crystal	symmetry	system	functional	remark	result
gaseous NbCl5(thf)	-	name: pentachloro(tetrahydrofuran)niobium	r2SCAN-D4//ωB97X-D3(BJ)	not checked against measurements	first vertical ionization energy 9.60 eV; adiabatic IP 9.20 eV; EA_v 2.18 eV; adiabatic electron affinity Eea 2.59 eV; anion vertical electron detachment energy (VEDE) 2.70 eV
low-cristobalite SiO2(101) (single-silanol coverage: 4.9 nm⁻²)	-	gain peak (mostly the Si-O stretch of O bonded to Hf and Si) in the infrared difference spectrum (after less before, reacting groups only, field normal to the surface, 20 cm-1 line width) of the step O-H* + Hf(OEt)4 → O-Hf(OEt)3* + EtOH, cell area 1.6 nm²	r2SCAN+rVV10	such values missed their lab check in r2SCAN+rVV10; the product may have lower forms	harm. freq. 1062 cm⁻¹
(111) surface of β-PbF2	-	reaction PbI2* → Pb vacancy + PbI2(g) at a top Pb atom (originally bonded to 7 F), 1.35 nm² surface cell	rev-vdW-DF2//r2SCAN+rVV10	not checked against measurements; may include a rearrangement of the surface; the vacancy's form may be peculiar to r2SCAN+rVV10	etch product desorption energy 2.63 eV
Si dangling bond (backed by two C and one N) with added SH near the interface of nitrided SiO2 on 4H-SiC(11-20)	-	d = 0.7 Å into 4H-SiC from interface 2	r²SCAN	one site in one model; the site was built around H, so may be tight; a lower structure may be missing; not checked against measurements	Eb (positive if bound) relative to an isolated SH radical at fixed charge 0 2.79 eV; binding energy (positive if bound) relative to a free SH radical (Fermi level at the VBM of 4H-SiC) 1.86 eV; binding energy (positive if bound) relative to a free SH radical (Fermi level at mid-gap of 4H-SiC) 2.79 eV; binding energy (positive if bound) relative to a free SH radical (Fermi level at the CBM of 4H-SiC) 2.56 eV
the reaction AlCl3F* → AlCl3* + F* on Al/Ru-terminated RuAl(110)	-	-	rev-vdW-DF2	this method missed its lab check; DFT didn't follow the whole path	intrinsic activation energy of the surface step, from the adsorbed reactant 0.75 eV
gaseous Mo(N(CH3)2)3(HCOO)	-	-	ωB97M-V//ωB97X-D3(BJ)	-	triplet energy relative to the singlet state 10.9 kJ/mol
a-In-Ga-O (cation ratio In:Ga = 1:1)	-	O atom (bonded to 2 In and 2 Ga; 2.84 Å from the defect) at an O vacancy (charge 0; the missing O was bonded to 1 In and 2 Ga; nearest metals In at 1.5 Å, Ga at 1.8 Å, Ga at 2.5 Å, Ga at 3.0 Å and Ga at 3.6 Å)	r²SCAN	not checked against measurements; a learned potential made the glass; with the core hole its sign may differ	initial-state oxygen 1s core-electron binding energy minus its mean value in the film without defects 0.74 eV; initial-state O 1s core-level shift (CLS) from the same atom's binding energy in the pristine structure 0.07 eV
Ge(100)-p(2×2) (clean, buckled dimers)	-	Ru atom (bonded to 9 C, and to Ge of the surface) of intact adsorbed RuCp2, coverage 0.78 × 10¹⁴ cm⁻²	r2SCAN ΔSCF on r2SCAN+rVV10 geometries	its lab check passed, but had no case like this; partly dissociated, with a bond stretched by over 18%; its calibration, in a metal, may not carry over; less sure for a transition metal in a compound	EB(Ru 3d5/2) (adsorbate-free surface E_vac = 0, calibrated to one experimental line) 285.42 eV
zinc-blende Si0.5Ge0.5	F-43m, No. 216	Pt_Si, an ordered alloy, charge +1, spin 1/2, about C3v symmetry, nucleus: Si with 4 Ge at 2.40 Å, 7.8 Å from the atom with the most spin, mean of 3 alike	HSE06	sensitive to the k-mesh	Voronoi atomic spin population ρ 0.012 electrons; s-orbital spin population in the atom's PAW sphere 0.001 electrons; local p-channel spin population (PAW-sphere projection) 0.005 electrons
ZnF2(110) surface	-	ligand transfer F* + HCOOH → HCOO* + HF, which hands HCOO to a top Zn atom (originally bonded to 5 F), 1.65 nm² surface cell	r2SCAN+rVV10	the product has a lower form	length of the O–Zn bond formed in the reaction, in the product geometry 1.94 Å
argutite (germanium dioxide)	-	v_Ge, spin state with total moment 2 μB for defect charge 0 and 1 μB for defect charge -1	r2SCAN + one-dimensional multiphonon theory with HSE06 coupling	the same atoms are lower as another defect; the spin is unsure; from an extrapolated curve; other routes probably dominate; such values missed their lab check badly, and real capture can be far faster	direct non-radiative multiphonon capture cross-section for holes at 300 K, defect initially in charge state -1 4.7e-19 cm²
carbon	Fd-3m, No. 227	interstitial B at the Lomer edge dislocation, Burgers vector 1/2⟨110⟩, line along ⟨110⟩, glide plane (001), core structure: 5/7 ring, one defect per 10.1 Å of line	r²SCAN	not checked against measurements; the crystal between the cell's cores is strongly sheared	Fermi level above the bulk VBM at which the defect at the core changes between charge states 0 and -1 1.27 eV; Fermi level above the bulk VBM at which the defect at the core changes between charge states -1 and -2 3.20 eV; Fermi level above the bulk VBM at which the defect in the bulk changes between charge states +1 and 0 0.69 eV; Fermi level above the bulk VBM at which the defect in the bulk changes between charge states 0 and -1 1.94 eV
the reaction SiH3N(CH3)2* → N(CH3)2* + SiH3* on Si-terminated CoSi2(111) precovered with 4.0 (Cp) per nm²	-	1.49 nm² cell	r2SCAN+rVV10//rev-vdW-DF2	the same calculation in rev-vdW-DF2 missed its lab check on clean surfaces' barriers; an adsorbed state may be short-lived; the layer has a lower arrangement that the search missed; the barrier may be too high, as the path starts above the reactants' lowest state; the barrier may be too low, as DFT didn't follow the whole path	intrinsic activation energy of the surface step, from the adsorbed reactant 2.31 eV
uncovered (110) face of molybdenum	-	C atom (bonded to H and 2 C, and to Mo of the surface; C-C 1.43 to 1.45 Å, C-surface Mo 2.20 Å; one of 2 alike) of intact adsorbed SiPh(OMe)3, coverage 0.65 × 10¹⁴ cm⁻²	r2SCAN+rVV10	-	C-H bond distance 1.08 Å; z coordinate relative to the highest non-hydrogen atom of the slab without adsorbate 2.3 Å
anatase titanium dioxide	I4_1/amd, No. 141	As_O, using elemental reference phases for the atomic chemical potentials	r2SCAN with HSE06 band edges	an unsure finite-size correction; not checked against measurements	midgap formation energy -0.06 eV
gas-phase ligand-exchange reaction WCl5 + Ga(CH3)3 → W(CH3)Cl4 + Ga(CH3)2Cl	-	-	collision theory for hard spheres 5 Å across	not checked against measurements; no saddle was found, and the real rate may be far lower	decadic logarithm of an upper limit on the reaction rate constant in cm³ per molecule per second at 100 °C in the high-pressure limit -9.6; decadic logarithm of an upper limit on the reaction rate constant in cm³ per molecule per second at 200 °C in the high-pressure limit -9.6; decadic logarithm of an upper limit on the reaction rate constant in cm³ per molecule per second at 300 °C in the high-pressure limit -9.5; decadic logarithm of an upper limit on the reaction rate constant in cm³ per molecule per second at 400 °C in the high-pressure limit -9.5